1. (110)-oriented molybdenum with 7.2 × 10¹⁴ hydrogen atoms/cm² added to its bare surface, recoil ejection of Mo from the surface, Mo kicked along the outward surface normal with 8.211 eV, bonded by 10 Mo-Mo and 2 Mo-H bonds, 1.11 Å beneath the topmost atom, 0.84 nm² supercell, T = 0 K, single trajectory: r2SCAN molecular dynamics change in potential energy ΔU at t = 139.39 fs 7.19 eV, change in potential energy ΔU at t = 178.99 fs 7.33 eV
2. initially bare monoclinic ZrO2(-111), then modified (O replaced by 2 F: 0.8 per nm²), recoil ejection of ZrF from the surface, kick along the outward normal to the group ZrF as a whole with ligands that it shared with its neighbours, which has 5 Zr-O, 1 Zr-F and 1 F-Zr bonds to the surface and whose Zr lies 1.15 Å below the highest atom, 1.33 nm² cell at 0 K, one trajectory after a recoil of 21.11 eV: r2SCAN molecular dynamics (remark: may be off, as the trajectory didn't conserve energy well) change in potential energy ΔU at t = 105.12 fs 12.40 eV, change in potential energy ΔU at t = 148.75 fs 13.56 eV, change in potential energy ΔU at t = 211.45 fs 13.11 eV, change in potential energy ΔU at t = 289.43 fs 13.50 eV
3. bare (1̄11)-oriented monoclinic HfO₂ surface, recoil ejection of O from the surface, kick 50° from the outward normal at a random open azimuth to the outermost O, which has 2 O-Hf bonds to the surface, 1.31 nm² cell at 0 K, single trajectory after a 16.11 eV recoil: r2SCAN molecular dynamics change in potential energy ΔU at t = 5.99 fs 2.92 eV, change in potential energy ΔU at t = 13.85 fs 7.11 eV, change in potential energy ΔU at t = 22.92 fs 8.20 eV, change in potential energy ΔU at t = 33.45 fs 8.75 eV, change in potential energy ΔU at t = 45.4 fs 9.31 eV, change in potential energy ΔU at t = 59.94 fs 9.74 eV
4. (111)-oriented copper with 1.5 × 10¹⁴ hydrogen atoms/cm² added to its bare surface, recoil ejection of H from the surface, individual trajectory of hydrogen recoiling perpendicularly outward from the very top of the slab, initial kinetic energy 2.719 eV, 3 H–Cu bonds to the surface, 0 K, 0.66 nm² cell: r2SCAN molecular dynamics change in potential energy ΔU at t = 2.43 fs 0.51 eV, change in potential energy ΔU at t = 5.37 fs 1.48 eV, change in potential energy ΔU at t = 9.68 fs 2.23 eV, change in potential energy ΔU at t = 15.17 fs 2.47 eV